DFT results

HSE06 on r2SCAN geometries gives the recoil ejection of O from the surface of rearranged form of fluorinated wurtzite ZnO(10-10), with F (oxygen at a depth of 1.73 Å from the slab's highest atom, attached through 3 O–Zn bonds, recoiling perpendicularly outward, 0 K, 1.34 nm² cell) (remark: not checked against measurements) a single-point removal energy of neutral O with no geometry optimization of 6.41 eV.
r2SCAN+rVV10 predicts that Zr(NEtMe)4 adsorbed on Si(100)-(2×1), with one NH2 and one H on each dimer, and every NH2 on the same side of the row (molecular adsorption, coverage 0.42 nm⁻²) has a shortest adsorbate–surface Zr–N distance of 2.61 Å, a shortest H···N hydrogen-bond distance (surface N-H donor) of 2.10 Å, a largest adsorption-induced change in Zr-N bond length of 0.068 Å, a largest adsorption-induced change in C-N bond length of 0.015 Å and a largest adsorption-induced change in C-H bond length of -0.011 Å.
r2SCAN with semicore states predicts that an O atom (bonded to 1 In and 2 Ga at 1.86 to 2.05 Å) in amorphous ternary oxide containing indium and gallium in a mole ratio of 1 to 1 (pristine, quenched model 5) (remark: such values missed their lab check; a learned potential made the glass) has a ¹⁷O QCC (C_Q) of 4.10 MHz.
r²SCAN gives Sr on Hf's site next to interstitial Cu in monoclinic HfO2 (P21/c) (in its lowest form at each charge) (remark: the supercell may bias an open shell's anisotropy; not checked against measurements) a dE_f/dε for biaxial strain in the (001) plane, tension positive, q = 0 of -375 meV/% and a strain derivative of the defect formation energy under uniaxial tension along [100], charge state 0 of -201 meV/%.
RPBE on r2SCAN+rVV10 geometries gives a ferroelectric o-phase (Pca21) ZrO₂ (001) layer between two grounded W (110) contacts (8 cation planes thick, bcc W strained to fit the film, abrupt single-domain model, polarization counted from cubic fluorite, with 1/2 H added for each outermost cation at its top interface, polarized toward the top interface) (remark: not checked against measurements; includes any change in the interface's reconstruction) an energy of H addition to the stoichiometric interface, relative to H₂ at 0 K, uncorrected of -0.41 eV per H added.
RPBE at r2SCAN's lattice predicts that a beryllium–phosphorus defect pair (Be_Ga–P_N) in gallium nitride (charge 0, Cs symmetry, local vibrational mode: the 2nd highest of 6, mostly of atoms other than the defect's Be, in a phonon gap) (remark: its lab check passed, but had no case like this) has a harmonic wavenumber of 445 1/cm.
PBEsol ΔSCF on r2SCAN geometries gives N on P's site next to a vacancy of P in zinc-blende InP (F-43m) (charge +3, atom: P with 4 In at 2.53 to 2.61 Å, 4.1 Å from the defect) (remark: such values missed their lab check, which had only other elements; one k-point can split like atoms by about 0.3 eV) a P 2p core-electron binding energy shift (ΔCEBE) relative to the pristine lattice of 0.76 eV.
HSE06 ΔSCF on r2SCAN+rVV10 geometries gives a Cl atom (bonded to Al of the surface) of reacted SiMe3Cl (split into C3H9Si (on O) and Cl (on Al)) on bare (1-102) surface of α-Al₂O₃ (0.82 nm⁻² coverage) (remark: not checked against measurements; other products may be lower) a ΔBE(Cl 2p3/2) relative to gas-phase (CH3)3SiCl (Cl bonded to Si) of -2.33 eV.
RPBE//r2SCAN+rVV10 gives the reaction H2S(g) → S(surface) + H2(g) on S/Ge(100), coverage 6.3 S nm⁻², adsorbed on the clean p(2×2) buckled-dimer reconstruction (surface area of 1.28 nm² per cell) (remark: r2SCAN+rVV10 missed its lab check on metals; a rebuilt layer, which a real surface needn't reach) a mean energy of reaction for building up this coverage from zero of -0.60 eV.
ωB97X-D3(BJ) predicts that gaseous MoO(PH2)Cl3 has an electric dipole moment of 0.86 D.
ωB97M-V//ωB97X-D3(BJ) gives the gas-phase protolysis Cu(hfac)(vtms) + HI → Cu(vtms)I + Hhfac (Hhfac: hexafluoroacetylacetone (enol), hfac: hexafluoroacetylacetonate, vtms: vinyltrimethylsilane, SiC5H12) an Eckart tunneling correction factor for the highest transition state at 100 °C of 1.2, an Eckart tunneling correction factor for the highest transition state at 200 °C of 1.1, an Eckart tunneling correction factor for the highest transition state at 300 °C of 1.1 and an Eckart tunneling correction factor for the highest transition state at 400 °C of 1.1.
RPBE//r2SCAN+rVV10 gives the reaction H(g) + CH3* → CH2* + H2(g) (abstraction by a radical) at a surface Si atom on 2×1-reconstructed 3C-SiC(001) surface, otherwise fully H-terminated (neighbouring Si capped by H, 1.52 nm² simulation cell) (remark: not checked against measurements) a reaction energy from separated reactants to separated products of -0.40 eV, a reaction energy from separated reactants to adsorbed products, before desorption of -0.37 eV and a product desorption energy of -0.03 eV.
r²SCAN predicts that Au on Ga's site in zinc-blende GaAs (F-43m) (net spin 2 μB at charge 0 and 1 μB at charge -1) (remark: the spin is unsure) has a ΔQ (0/-1) of 2.29 amu^½ Å and a largest shift in atomic position between the relaxed 0 and -1 charge states of 0.08 Å.
rev-vdW-DF2 gives the band of the O-H stretch of hydrogen-bonded OH bonded to Hf and Si (one mode per cell) at the reacting site before the step O-H* + O-HfI3* → (O)2HfI2* + HI (earlier: HfI4 binds at O-H and loses I as HI) on amorphous SiO2 with 4.1 OH per nm² (1.5 nm² cell) (remark: such values missed their lab check in r2SCAN+rVV10; one small patch, and a learned potential made the glass) a harmonic wavenumber of 3272 1/cm.
rev-vdW-DF2 gives the reaction ScCp3* → ScCp2* + (Cp)* on Al/Sc-terminated Al3Sc(111) precovered with 3.4 C2H5 per nm² (in-plane cell area 2.03 nm²) (remark: this method missed its lab check on clean surfaces' barriers; the layer rearranges into a higher form than its reference, and a lower one may exist; only an estimate, as no saddle converged) a transition-state energy relative to the adsorbed reactant of 0.03 eV.
r2SCAN on PBEsol geometries gives amorphous-phase Ru₃₆Si₂₄O₄₀ (amorphized by a melt-quench cycle) (remark: its elements have begun to separate, so it may depend on the cell's size; a learned potential made the glass) a density of states at the Fermi level of 0.41 states/(eV atom).